According to ωB97X-D3(BJ), gaseous CoCl(CO)2⁻ (doublet, anion of: dicarbonylchlorocobalt) has a Co-Cl distance of 2.212 Å, a Co-C distance (center to ligand) of 1.764 Å, a C-Co-C angle of 96 degrees and a C-Co-Cl angle of 132 degrees. At the ωB97X-D3(BJ) level, CoCl2 + SiH4 → Co(SiH3)Cl + HCl (silylation, gas phase) shows a Co-Cl distance (reacting bond in the first reactant) of 2.09 Å, a Co-Cl Mayer bond order (reacting bond in the first reactant) of 1.13, a Hirshfeld charge on the Co in the first reactant of 0.44 e, a H-Si distance (reacting bond in the second reactant) of 1.48 Å and a H-Si Mayer bond order (reacting bond in the second reactant) of 0.96. At the ωB97X-D3(BJ) level, gaseous CoCl2(py)⁻ (triplet, anion of: dichloro(pyridine)cobalt) shows a Co-Cl distance (center to ligand) of 2.272 Å, a Co-N distance of 2.104 Å, a Cl-Co-Cl angle of 157 degrees and a Cl-Co-N angle of 101 degrees. According to ωB97X-D3(BJ), gaseous CoClBr (name: bromochlorocobalt) has a Co-Cl distance of 2.093 Å, a Co-Br distance of 2.224 Å and a Br-Co-Cl angle of 180 degrees. At the ωB97X-D3(BJ) level, gaseous CoCl(NH2)⁺ (quintet, cation of: amidochlorocobalt) (remark: a ground state's spin is unsure) shows a Co-Cl distance of 2.053 Å, a Co-N distance of 1.900 Å and a Cl-Co-N angle of 180 degrees. According to ωB97X-D3(BJ), a reaction intermediate of CoCl2 + Al(CH3)3 → Co(CH3)Cl + Al(CH3)2Cl (ligand exchange, gas phase) (quartet, with both the old and the new bonds) has a Co-Cl distance (bond that the reaction breaks) of 2.39 Å, a Co-Cl Mayer bond order (bond that the reaction breaks) of 0.49, a Al-C distance (bond that the reaction breaks) of 2.04 Å, a Al-C Mayer bond order (bond that the reaction breaks) of 0.75, a Co-C distance (bond that the reaction forms) of 2.29 Å and a Co-C Mayer bond order (bond that the reaction forms) of 0.40. At the ωB97X-D3(BJ) level, the exchange reaction CoCl2(g) + Al(CH3)3(g) → Co(CH3)Cl(g) + Al(CH3)2Cl(g) shows a Co-Cl distance (reacting bond in the first reactant) of 2.09 Å, a Co-Cl Mayer bond order (reacting bond in the first reactant) of 1.13, a Hirshfeld charge on the Co in the first reactant of 0.44 e, a Al-C distance (reacting bond in the second reactant) of 1.96 Å, a Al-C Mayer bond order (reacting bond in the second reactant) of 1.05 and a Hirshfeld charge on the Al in the second reactant of 0.59 e. At the ωB97X-D3(BJ) level, the entrance-channel complex of the gas-phase CoCl2 + H → CoCl + HCl abstraction (triplet state) shows a Co-Cl distance (bond that the reaction breaks) of 2.08 Å, a Co-Cl Mayer bond order (bond that the reaction breaks) of 1.06, a H-Cl distance (bond that the reaction forms) of 2.56 Å and a H-Cl Mayer bond order (bond that the reaction forms) of 0.06. At the ωB97X-D3(BJ) level, the gas-phase protolysis Co(CH2CHCH2)(CO)3 + HCl → CoCl(CO)3 + CH3CHCH2 shows a Co-Cl distance (new bond in the first product) of 2.15 Å, a Co-Cl Mayer bond order (new bond in the first product) of 0.94, a Hirshfeld charge on the Co in the first product of 0.06 e, a H-C distance (new bond in the second product) of 1.10 Å and a H-C Mayer bond order (new bond in the second product) of 0.96. According to ωB97X-D3(BJ), gaseous CoCl(OH) (name: chloro(hydroxo)cobalt) has a Co-Cl distance of 2.105 Å, a Co-O distance of 1.744 Å and a Cl-Co-O angle of 173 degrees. According to ωB97X-D3(BJ), gaseous CoCl(NH2) (name: amidochlorocobalt) has a Co-Cl distance of 2.149 Å, a Co-N distance of 1.799 Å and a Cl-Co-N angle of 180 degrees. According to ωB97X-D3(BJ), the bimolecular gas-phase abstraction step H + CoCl2 → CoCl + HCl has a Co-Cl distance (reacting bond in the first reactant) of 2.09 Å, a Co-Cl Mayer bond order (reacting bond in the first reactant) of 1.13 and a Hirshfeld charge on the Co in the first reactant of 0.44 e. According to ωB97X-D3(BJ), the gas-phase insertion Co(tmeda)Cl2 + SiH2 → Co(SiH2Cl)(tmeda)Cl (tmeda: tetramethylethylenediamine) has a Co-Cl distance (reacting bond in the first reactant) of 2.21 Å, a Co-Cl Mayer bond order (reacting bond in the first reactant) of 0.85 and a Hirshfeld charge on the Co in the first reactant of 0.26 e. At the ωB97X-D3(BJ) level, gaseous CoCl2(NCMe) (name: (acetonitrile)dichlorocobalt) shows a Co-Cl distance (center to ligand) of 2.158 Å, a Co-N distance of 2.050 Å, a Cl-Co-Cl angle of 149 degrees, a smallest Cl-Co-N angle of 104 degrees and a largest Cl-Co-N angle of 107 degrees. According to ωB97X-D3(BJ), an intermediate of the gas-phase ligand exchange Co(tmeda)Cl2 + AlH3 → CoH(tmeda)Cl + AlH2Cl (quartet, with both the old and the new bonds; tmeda: tetramethylethylenediamine) has a Co-Cl distance (bond that the reaction breaks) of 2.49 Å, a Co-Cl Mayer bond order (bond that the reaction breaks) of 0.38, a Al-H distance (bond that the reaction breaks) of 1.69 Å, a Al-H Mayer bond order (bond that the reaction breaks) of 0.56, a Co-H distance (bond that the reaction forms) of 1.76 Å and a Co-H Mayer bond order (bond that the reaction forms) of 0.40. According to ωB97X-D3(BJ), gaseous CoCl(OH)⁻ (triplet, anion of: chloro(hydroxo)cobalt) has a Co-Cl distance of 2.187 Å, a Co-O distance of 1.846 Å and a Cl-Co-O angle of 176 degrees.